Task: estimate the RPBE result for FeCoF4 in Cmmm (remark: doubtful: the moment doesn't fit the electron count, so bands are partly filled on this k-mesh).
Answer: largest atomic spin magnetic moment 3.724 Bohr magnetons

Q: What does DFT (PBEsol) give for the point defect Ga_Si (site 4 of 4) in SnSi4C3Ge2 in Cm (1 in every 12 substituted)?
A: The substitutional energy is 0.2 eV.

Task: estimate the PET-OMat-S (machine-learned potential) result for ordered InP0.6Sb0.4 in R3m.
Answer: C44 20.65 GPa, ν_VRH 0.287 and Vickers hardness (empirical model) 3.396 GPa

Q: What does r2SCAN meta-GGA give for Ti3NbSi8 in Amm2?
A: The density of states N(E) averaged over approximately EF ± 0.4 eV is 0.299 states/eV per atom.

Task: estimate the HSE06@PBE result for the (110) chalcopyrite silver gallium selenide surface (6.3-Å-thick slab).
Answer: E_vac − E_CBM 4.2 eV

Q: What does DFT (PBEsol) give for the neutral point defect Vac_Na in Na2FBr in R-3m (supercell size: 52 atoms, reference: pure elements)?
A: The defect formation enthalpy ΔHf is 3.3 eV.

Q: What does r2SCAN meta-GGA give for the point defect O_N in VMoN2 in P-3m1 (1 in every 18 substituted)?
A: The density of states N(E) averaged over approximately EF ± 0.4 eV is 0.466 states/eV per atom.

Q: What does rev-vdW-DF2 give for the neutral point defect Vac_Au in half-Heusler AuMnSn (supercell size: 24 atoms, reference: pure elements) (remark: doubtful: it includes the strain energy of another functional's geometry)?
A: The defect formation enthalpy ΔHf is 1.6 eV.

Task: estimate the WC result for the point defect Al_Hg (next to 3 S and 1 Se) in ordered Hg0.4Zn0.6S0.4Se0.6 in Cm (1 in every 6 substituted) (remark: doubtful).
Answer: cell spin magnetic moment 0.008 Bohr magnetons and largest atomic spin magnetic moment 0.001 Bohr magnetons

Q: What does DFT (PBEsol) give for the neutral point defect Na_Ta in ordered NaTa0.5Nb0.5O3 in R-3 (40-atom supercell)?
A: The average displacement of first-nearest-neighbor atoms away from the defect site is 0.152 Å and the max. displacement of host atoms is 0.343 Å.

Q: What does DFT (PBEsol) give for the neutral point defect Si_Ti in TiNiSi4 in R-3m (24-atom supercell)?
A: The density of states N(E) averaged over approximately EF ± 0.4 eV is 0.357 states/eV per atom.

Q: What does DFT (PBEsol) give for α′-Ag3In in Pm-3m?
A: The density of states N(E) averaged over approximately EF ± 0.4 eV is 0.302 states/eV per atom.

Q: What does DFT (PBEsol) give for the (001) Mg2LaNi surface in Cmcm (12.4-Å-thick slab)?
A: The density of states N(E) averaged over approximately EF ± 0.2 eV is 0.548 states/eV per atom.

Task: estimate the HSE06@PBE result for the (11-20) ordered Mg0.5Zn0.5O surface in R3m (8.1-Å-thick slab).
Answer: E_vac − E_CBM 3.3 eV

Q: What does HSE06@PBE give for an isolated sheet of SnPtS4 in C2/m (number of layers: 2)?
A: The E_vac − E_CBM is 4.8 eV.

Task: estimate the r2SCAN meta-GGA result for the point defect Sn_Ge in diamond-cubic germanium in Fd-3m (1 in every 32 substituted).
Answer: substitutional energy 0.3 eV

Task: estimate the vdW-DF-cx result for an isolated sheet of P-gold(I) bromide (number of layers: 3).
Answer: CBM effective mass 0.64 m_e

Task: estimate the r2SCAN meta-GGA result for HfSnS3O in Cm.
Answer: theoretical band-gap energy 0.7 eV

Q: What does DFT-LDA give for hexagonal hafnium diboride?
A: The density of states N(E) averaged over approximately EF ± 0.4 eV is 0.099 states/eV per atom.

Task: estimate the LDA (VWN) result for CaIrS2O in Cmcm.
Answer: theoretical band-gap energy 0.0 eV

Q: What does r2SCAN meta-GGA give for the neutral point defect Vac_O (3-fold site) in Bi13O20 in I23 (33-atom supercell)?
A: The average displacement of first-nearest-neighbor atoms away from the defect site is 0.216 Å and the max. displacement of host atoms is 0.286 Å.

Task: estimate the DFT (PBE) result for the (110) Ti4CN3 surface in P4/mmm (10.7-Å-thick slab).
Answer: surface energy γ 1.3 J/m2

Task: estimate the DFT-LDA result for the (11-20) surface of NaMoO2 in R-3m (8.5 Å film).
Answer: density of states N(E) averaged over approximately EF ± 0.2 eV 0.383 states/eV per atom

Task: estimate the r2SCAN meta-GGA result for ordered Na6ZnSe0.5S3.5 in P3m1.
Answer: volume per atom 22 Å³/atom